Calculated properties

crystal  system  method  remark  result
substitutional W impurity at a lattice site 4.3 Å beneath the (111) surface of Rh  -  rev-vdW-DF2  this method missed its lab check on pure metals  reaction energy ΔE for host + W(s) → W-substituted host + Rh(s) -1.11 eV
Al/Ru-terminated RuAl(110) with one Ru atom in the outermost plane replaced by Ti  -  RPBE on rescaled rev-vdW-DF2 geometries  the same calculation in rev-vdW-DF2 missed its lab check on pure metals  reaction energy ΔE for host + Ti(s) → Ti-substituted host + Ru(s) -0.60 eV; segregation energy ΔE_seg referenced to a like site 4.2 Å beneath the surface (negative values favour this site) -0.55 eV
substitutional Sn at the W site 5.1 Å below the Si-terminated (112) surface of tetragonal WSi2  -  r2SCAN+rVV10 on rescaled rev-vdW-DF2 geometries  the same calculation in rev-vdW-DF2 missed its lab check on pure metals  Sn-for-W substitution energy vs. α-Sn(s) and W(s) 4.93 eV
Ag_Sc defect 4.9 Å beneath the Al/Sc-terminated (111) surface of Al3Sc  -  rev-vdW-DF2  this method missed its lab check on pure metals  reaction energy ΔE for host + Ag(s) → Ag-substituted host + Sc(s) 2.70 eV
W_Si defect 1.9 Å beneath the Co/Si-terminated (110) surface of CoSi2  -  r2SCAN+rVV10 on rescaled rev-vdW-DF2 geometries  the same calculation in rev-vdW-DF2 missed its lab check on pure metals  reaction energy ΔE for host + W(s) → W-substituted host + Si(s) 0.95 eV; segregation energy ΔE_seg referenced to a like site 3.8 Å beneath the surface (negative values favour this site) -0.21 eV
Sn-doped Mo(100) (one substitutional Sn in the topmost layer)  -  r2SCAN+rVV10 on rescaled rev-vdW-DF2 geometries  the same calculation in rev-vdW-DF2 missed its lab check on pure metals  Sn-for-Mo substitution energy vs. α-Sn(s) and Mo(s) -2.01 eV; segregation energy ΔE_seg referenced to a like site 4.6 Å beneath the surface (negative values favour this site) -2.97 eV
single Co_Ir defect on a site 2.2 Å under the stepped (211) surface of Ir  -  RPBE on rescaled rev-vdW-DF2 geometries  the same calculation in rev-vdW-DF2 missed its lab check on pure metals  substitutional incorporation energy of Co from its ferromagnetic elemental solid, with the displaced Ir placed in solid Ir -0.17 eV; segregation energy ΔE_seg referenced to a like site 4.6 Å beneath the surface (negative values favour this site) -0.28 eV
H in place of one Si atom 3.0 Å below the Co/Si-terminated CoSi(100) surface  H sits at the side of the vacancy, whose formation is included  BEEF-vdW on rescaled rev-vdW-DF2 geometries  the same calculation in rev-vdW-DF2 missed its lab check on pure metals; the clean slab may be magnetic  substitution energy (H taken from gaseous ½ H2, Si returned to solid Si) 2.30 eV
substitutional Al at the Mo site 2.3 Å below the Mo/Si-terminated (110) surface of tetragonal MoSi2  -  BEEF-vdW on rescaled rev-vdW-DF2 geometries  the same calculation in rev-vdW-DF2 missed its lab check on pure metals  reaction energy ΔE for host + Al(s) → Al-substituted host + Mo(s) 2.84 eV; segregation energy ΔE_seg referenced to a like site 4.6 Å beneath the surface (negative values favour this site) -0.41 eV
S in place of one Al atom in the top plane of the Al/Ir-terminated IrAl(110) surface  S relaxes off the site  BEEF-vdW on rescaled rev-vdW-DF2 geometries  the same calculation in rev-vdW-DF2 missed its lab check on pure metals  ΔE for host + H2S(g) → host with S replacing one Al + H2(g) + Al(s) 1.25 eV; segregation energy ΔE_seg referenced to a like site 4.4 Å beneath the surface (negative values favour this site) -3.12 eV
N_Si defect 2.5 Å beneath the Ni/Si-terminated (111) surface of NiSi  c > a > b cell setting  RPBE on rescaled rev-vdW-DF2 geometries  the same calculation in rev-vdW-DF2 missed its lab check on pure metals; metastable, as the impurity lies lower away from the site  reaction energy of N-for-Si substitution by NH3 gas, with 3/2 H2(g) and solid Si as by-products 4.03 eV; segregation energy ΔE_seg referenced to a like site 4.9 Å beneath the surface (negative values favour this site) -0.07 eV
substitutional Pt impurity at a lattice site 4.1 Å beneath the (111) surface of Cu  -  r2SCAN+rVV10 on rescaled rev-vdW-DF2 geometries  the same calculation in rev-vdW-DF2 missed its lab check on pure metals  reaction energy ΔE for host + Pt(s) → Pt-substituted host + Cu(s) -0.66 eV